First-principles data

When RhAuGeS₄ (space group Imma) is calculated with r²SCAN, the crystal density is 6.405 g/cm³, the mean nearest-neighbor separation is 2.383 angstrom, the length of lattice vector a is 7.184 angstrom, the unit-cell edge length b is 7.232 angstrom, the unit-cell edge length c is 9.996 angstrom and the mean bond length between the Au site and its 4 nearest neighbours is 2.428 angstrom. We ran r²SCAN on ScAl6BSb8 (space group P3m1) and found that its crystal density is 4.291 g/cm³, its mean nearest-neighbor separation is 2.613 angstrom, its length of lattice vector a is 4.291 angstrom, its unit-cell edge length c is 28.92 angstrom and its Sb-site bond distance averaged over the first neighbor shell is 2.660 angstrom. When MnNi3Co3Pt (space group P4mm) is calculated with GGA-PBEsol, the crystal density is 11.07 g/cm³, the mean nearest-neighbor separation is 2.448 angstrom, the length of lattice vector a is 3.578 angstrom, the unit-cell edge length c is 7.065 angstrom and the mean bond length between the Ni site and its 12 nearest neighbours is 2.502 angstrom. When LuAl₃La₂O₉ (space group P3m1) is calculated with HSE06, the crystal density is 6.252 g/cm³, the mean nearest-neighbor separation is 2.101 angstrom, the length of lattice vector a is 3.485 angstrom, the unit-cell edge length c is 17.12 angstrom and the Al-site bond distance averaged over the first neighbor shell is 2.147 angstrom. When ordered Ga₀.₂₅Al₀.₇₅As (space group P4̄3m) is calculated with GGA-PBEsol, the crystal density is 4.085 g/cm³, the mean nearest-neighbor separation is 2.459 angstrom, the length of lattice vector a is 5.678 angstrom and the mean bond length between the As site and its 4 nearest neighbours is 2.459 angstrom. When barium fluorozirconate (space group Fm3̄m) ((110) biaxial strain, ε = -0.75%) is calculated with HSE06, the crystal density is 2.930 g/cm³, the mean nearest-neighbor separation is 2.081 angstrom, the minimum first-shell coordination distance d_min of Ba is 2.563 angstrom, the maximum distance from Ba to its first-shell neighbors is 2.594 angstrom and the out-of-plane strain normal to (110) is 0.765 %. When Zr₅Se₄ (space group I4/m) is calculated with r²SCAN, the crystal density is 6.404 g/cm³, the mean nearest-neighbor separation is 2.775 angstrom, the length of lattice vector a is 10.46 angstrom, the unit-cell edge length c is 3.661 angstrom and the Zr-site bond distance averaged over the first neighbor shell is 2.969 angstrom. When Co₂CuHf₃ (space group P3̄m1) is calculated with GGA-PBEsol, the crystal density is 12.75 g/cm³, the mean nearest-neighbor separation is 2.690 angstrom, the length of lattice vector a is 4.442 angstrom, the unit-cell edge length c is 10.93 angstrom and the mean bond length between the Cu site and its 8 nearest neighbours is 2.735 angstrom. When PdIrLaSb₂ (space group P4/nmm) is calculated with r²SCAN, the crystal density is 10.10 g/cm³, the mean nearest-neighbor separation is 2.797 angstrom, the length of lattice vector a is 4.633 angstrom, the unit-cell edge length c is 10.44 angstrom and the mean bond length between the Ir site and its 5 nearest neighbours is 2.613 angstrom. We ran r²SCAN on CGe₁₁Si₂ (space group R3m) and found that its crystal density is 4.922 g/cm³, its mean nearest-neighbor separation is 2.338 angstrom, its length of lattice vector a is 3.896 angstrom, its unit-cell edge length c is 66.78 angstrom and its mean bond length between the C site and its 4 nearest neighbours is 2.237 angstrom. When InAl3SbAs3 (space group P3m1) is calculated with r²SCAN, the crystal density is 4.356 g/cm³, the mean nearest-neighbor separation is 2.513 angstrom, the length of lattice vector a is 4.166 angstrom, the unit-cell edge length c is 13.75 angstrom and the mean bond length between the In site and its 4 nearest neighbours is 2.611 angstrom. We ran GGA-PBEsol on Mg2PbZnTe4 (space group Cm) and found that its crystal density is 5.383 g/cm³, its mean nearest-neighbor separation is 2.728 angstrom, its length of lattice vector a is 16.00 angstrom, its unit-cell edge length b is 4.511 angstrom, its unit-cell edge length c is 7.376 angstrom and its angle between the a and c axes of the conventional cell is 105.5 degrees. We ran r²SCAN on In₃AuSr (space group I4mm) and found that its crystal density is 7.916 g/cm³, its mean nearest-neighbor separation is 2.906 angstrom, its length of lattice vector a is 4.606 angstrom, its unit-cell edge length c is 12.44 angstrom and its mean bond length between the Au site and its 5 nearest neighbours is 2.797 angstrom. When MgCdCl2 (space group P63/mmc) is calculated with rVV10, the crystal density is 3.093 g/cm³, the mean nearest-neighbor separation is 2.771 angstrom, the length of lattice vector a is 3.599 angstrom, the unit-cell edge length c is 19.87 angstrom and the shortest interatomic distance involving Cd is 3.567 angstrom. When Ag₃RhTiHf (space group P4mm) is calculated with r²SCAN, the crystal density is 10.59 g/cm³, the mean nearest-neighbor separation is 2.763 angstrom, the length of lattice vector a is 3.408 angstrom and the Ag-site bond distance averaged over the first neighbor shell is 2.923 angstrom. When Ta2Pt2S6TeSe (space group Cm) is calculated with GGA-PBEsol, the crystal density is 8.104 g/cm³, the mean nearest-neighbor separation is 2.429 angstrom, the length of lattice vector a is 11.44 angstrom, the unit-cell edge length b is 6.967 angstrom, the unit-cell edge length c is 8.052 angstrom and the angle between the a and c axes of the conventional cell is 132.7 degrees. When Ag₂ScSbS₄ (space group P2/m) is calculated with r²SCAN, the crystal density is 5.215 g/cm³, the mean nearest-neighbor separation is 2.675 angstrom, the length of lattice vector a is 6.651 angstrom, the unit-cell edge length b is 3.850 angstrom, the unit-cell edge length c is 6.765 angstrom and the angle between the a and c axes of the conventional cell is 110.2 degrees. We ran GGA-PBEsol on Ga₅Te₆ (space group C2/m) and found that its crystal density is 6.627 g/cm³, its mean nearest-neighbor separation is 2.800 angstrom, its length of lattice vector a is 6.994 angstrom, its unit-cell edge length b is 12.10 angstrom, its unit-cell edge length c is 7.017 angstrom and its angle between the a and c axes of the conventional cell is 109.8 degrees. When ordered Cs₀.₅Rb₀.₅HgSb₀.₅P₀.₅ (space group P3̄m1) is calculated with GGA-PBEsol, the crystal density is 6.226 g/cm³, the mean nearest-neighbor separation is 3.049 angstrom, the length of lattice vector a is 4.645 angstrom, the unit-cell edge length c is 22.05 angstrom and the mean bond length between the Hg site and its 3 nearest neighbours is 2.687 angstrom. We ran r²SCAN on HgSnMg₂Se₄ (space group C2/m) and found that its crystal density is 6.142 g/cm³, its mean nearest-neighbor separation is 2.793 angstrom, its length of lattice vector a is 13.51 angstrom, its unit-cell edge length b is 4.022 angstrom, its unit-cell edge length c is 6.902 angstrom and its angle between the a and c axes of the conventional cell is 99.70 degrees. Measurements on Ta (Im-3m) find a density of 16.4 g/cm³ (near STP). When hcp Ta (space group P63/mmc) is calculated with r²SCAN, the crystal density is 16.20 g/cm³, the mean nearest-neighbor separation is 2.891 angstrom, the length of lattice vector a is 2.891 angstrom, the unit-cell edge length c is 5.123 angstrom and the shortest interatomic distance involving Ta is 2.891 angstrom. We ran r²SCAN on AlCa₂Ba (space group Cmcm) and found that its crystal density is 2.524 g/cm³, its mean nearest-neighbor separation is 3.317 angstrom, its length of lattice vector a is 5.355 angstrom, its unit-cell edge length b is 13.18 angstrom, its unit-cell edge length c is 9.118 angstrom and its mean bond length between the Al site and its 6 nearest neighbours is 3.277 angstrom. We ran HSE06+D3 on C₁₇Fe₅PtO₁₆ (space group P1̄) and found that its crystal density is 2.675 g/cm³, its mean nearest-neighbor separation is 1.263 angstrom, its length of lattice vector a is 9.049 angstrom, its unit-cell edge length b is 9.386 angstrom, its unit-cell edge length c is 15.21 angstrom and its mean bond length between the Pt site and its 3 nearest neighbours is 2.003 angstrom. We ran rev-vdW-DF2 on TiReTe4 (space group P-3m1) and found that its crystal density is 7.812 g/cm³, its mean nearest-neighbor separation is 2.742 angstrom, its length of lattice vector a is 3.694 angstrom, its unit-cell edge length c is 26.78 angstrom and its mean bond length between the Te site and its 3 nearest neighbours is 2.744 angstrom.